DFT results

2H-copper indium oxide (P6_3/mmc, #194) (+3% uniaxial strain along [0001], other dimensions held) was studied in PET-OMAD-S (machine-learned potential), where its energy relative to the unstrained cell equals 12.07 meV/atom and its uniaxial stress, positive in tension equals 9.141 GPa. ordered GaSe0.25S0.75 (P3m1, #156) (-2.4% biaxial strain in the (0001) plane) was studied in PBE+D3(BJ), where its energy relative to the unstrained cell equals 11.32 meV/atom and its mean in-plane stress, positive in tension equals -3.387 GPa. Within PET-OMat-S (machine-learned potential), Zr2NbWC4 (C2/m, #12) (-1.2% uniaxial strain along [100]) is found to have an energy relative to the unstrained cell of 2.018 meV/atom and a uniaxial stress, positive in tension of -4.513 GPa. BaSr2Ti3O9 (Cmmm, #65) (-1% biaxial strain in the (001) plane) was studied in MACE-MPA-0 (machine-learned potential), where its energy relative to the unstrained cell equals 2.713 meV/atom and its mean in-plane stress, positive in tension equals -3.535 GPa. TiNiGeSi (Pm) (+2% uniaxial strain along [100]) was studied in PET-OMat-S (machine-learned potential), where its energy relative to the unstrained cell equals 2.184 meV/atom and its uniaxial stress, positive in tension equals 2.509 GPa. Within PET-OMat-S (machine-learned potential), ordered GaAs0.8Sb0.2 (Cm, #8) (+3% uniaxial strain along [010], other dimensions held) is found to have an energy relative to the unstrained cell of 7.156 meV/atom and a uniaxial stress, positive in tension of 2.994 GPa. Within MACE-MPA-0 (machine-learned potential), ordered W0.75Mo0.25C (Imm2, #44) (+1.5% uniaxial strain along [100]) is found to have an energy relative to the unstrained cell of 4.220 meV/atom and a uniaxial stress, positive in tension of 8.693 GPa. Within MACE-MPA-0 (machine-learned potential), AgCd2CCl (P4/mmm, #123) (+0.75% shear strain between [100] and [001]) is found to have an energy relative to the unstrained cell of 0.050 meV/atom and a shear stress of 0.106 GPa. sphalerite-type cadmium telluride (+1.2% uniaxial strain along [001]) was studied in PET-OMat-S+D3(BJ) (machine-learned potential), where its energy relative to the unstrained cell equals 0.273 meV/atom and its uniaxial stress, positive in tension equals 0.206 GPa. Mg2CdZn3O6 (Pmmm, #47) (+0.8% biaxial strain in the (001) plane) was studied in PET-OMat-S (machine-learned potential), where its energy relative to the unstrained cell equals 1.211 meV/atom and its mean in-plane stress, positive in tension equals 2.245 GPa. Y2TaAsO8 (Cm, #8) (-2% biaxial strain in the (100) plane) was studied in PET-OMAD-S (machine-learned potential), where its energy relative to the unstrained cell equals 9.135 meV/atom and its mean in-plane stress, positive in tension equals -6.147 GPa. A two-dimensional crystal of ordered W0.5Mo0.5S2 (+1% biaxial strain in its plane) was studied in PET-OMAD-S (machine-learned potential), where its energy relative to the unstrained cell equals 3.065 meV/atom and its mean in-plane stress, positive in tension equals 1.696 N/m. Within SevenNet-l3i5 (machine-learned potential), beta-lead dioxide (P4_2/mnm, #136) (-3% uniaxial strain along [001]) is found to have an energy relative to the unstrained cell of 6.370 meV/atom and a uniaxial stress, positive in tension of -4.683 GPa. Within DFT (PBE), hafnium silicate (HfSiO4) (F-43m, #216) (+2% biaxial strain in the (111) plane, other dimensions held) is found to have an energy relative to the unstrained cell of 12.72 meV/atom and a mean in-plane stress, positive in tension of 4.428 GPa. Within DFT (PBE), BaPbSn2O6 (Amm2, #38) (+1.6% biaxial strain in the (001) plane, other dimensions held) is found to have an energy relative to the unstrained cell of 6.564 meV/atom and a mean in-plane stress, positive in tension of 4.594 GPa. Within PET-OMat-S (machine-learned potential), a two-dimensional crystal of indium monosulfide (InS) (+1.6% biaxial strain in its plane) is found to have an energy relative to the unstrained cell of 3.850 meV/atom and a mean in-plane stress, positive in tension of 1.123 N/m. GaAl2N3 (P-3m1) (+1.2% biaxial strain in the (10-10) plane) was studied in PET-OMAD-S (machine-learned potential), where its energy relative to the unstrained cell equals 4.531 meV/atom and its mean in-plane stress, positive in tension equals 6.821 GPa. ordered Sn0.2Si0.3Ge0.5 (I-4m2, #119) (+2.4% biaxial strain in the (001) plane, other dimensions held) was studied in MACE-MPA-0 (machine-learned potential), where its energy relative to the unstrained cell equals 10.56 meV/atom and its mean in-plane stress, positive in tension equals 2.677 GPa. InAlO3 (P6_3/mmc, #194) (+1% biaxial strain in the (0001) plane, other dimensions held) was studied in DFT (PBEsol), where its energy relative to the unstrained cell equals 2.673 meV/atom and its mean in-plane stress, positive in tension equals 4.276 GPa. Within PET-OMAD-S+D3(BJ) (machine-learned potential), 3R-WS2 (R3m) (-3.6% biaxial strain in the (0001) plane, other dimensions held) is found to have an energy relative to the unstrained cell of 49.20 meV/atom and a mean in-plane stress, positive in tension of -14.29 GPa. cubic BaZrO3 (Pm-3m) (-1% biaxial strain in the (111) plane) was studied in MACE-MPA-0 (machine-learned potential), where its energy relative to the unstrained cell equals 2.654 meV/atom and its mean in-plane stress, positive in tension equals -2.786 GPa. Within GFN1-xTB (tight binding), ordered Ga0.5Al0.5P (Cm, #8) (-2.25% uniaxial strain along [010]) is found to have an energy relative to the unstrained cell of 3.695 meV/atom and a uniaxial stress, positive in tension of -2.450 GPa. RuNiAl2 (P4/mmm, #123) (+1% biaxial strain in the (001) plane) was studied in PET-OMat-S (machine-learned potential), where its energy relative to the unstrained cell equals 2.420 meV/atom and its mean in-plane stress, positive in tension equals 3.006 GPa. WMo3S5Se3 (Pm, #6) (+3% uniaxial strain along [010]) was studied in GFN1-xTB (tight binding) (remark: doubtful: it relaxed to a cell whose proportions differ from the given one's by over 8%), where its energy relative to the unstrained cell equals 6.879 meV/atom and its uniaxial stress, positive in tension equals 3.897 GPa. Within MACE-MPA-0 (machine-learned potential), Mg10GeBi (C2, #5) (+0.8% biaxial strain in the (001) plane) is found to have an energy relative to the unstrained cell of 0.440 meV/atom and a mean in-plane stress, positive in tension of 0.387 GPa. Within DFT (r2SCAN), moganite (silica) (C2/c, #15) (-1% uniaxial strain along [001]) is found to have an energy relative to the unstrained cell of 0.445 meV/atom and a uniaxial stress, positive in tension of -0.644 GPa. In4C2Sn (R3m, #160) (+4.5% biaxial strain in the (0001) plane) was studied in rev-vdW-DF2 (remark: doubtful), where its energy relative to the unstrained cell equals 29.22 meV/atom. Within MACE-MPA-0 (machine-learned potential), B2 TiRu (Pm-3m) (+2.4% biaxial strain in the (111) plane) is found to have an energy relative to the unstrained cell of 16.39 meV/atom and a mean in-plane stress, positive in tension of 7.256 GPa. Within PET-OMat-S (machine-learned potential), BaCuB2O5 (C2, #5) (+3% biaxial strain in the (001) plane) is found to have an energy relative to the unstrained cell of 8.591 meV/atom and a mean in-plane stress, positive in tension of 3.369 GPa. ScCuOTe (Pmm2) (+1% biaxial strain in the (001) plane) was studied in DFT (PBEsol), where its energy relative to the unstrained cell equals 2.119 meV/atom and its mean in-plane stress, positive in tension equals 2.015 GPa. Within PBE+D3, otavite (cadmium carbonate) (R-3c, #167) (-1.2% biaxial strain in the (10-10) plane) is found to have an energy relative to the unstrained cell of 1.316 meV/atom and a mean in-plane stress, positive in tension of -1.498 GPa. Within MACE-MPA-0 (machine-learned potential), Ca2TiSiO6 (P4/mmm) (-2.25% uniaxial strain along [001]) is found to have an energy relative to the unstrained cell of 4.629 meV/atom and a uniaxial stress, positive in tension of -6.433 GPa.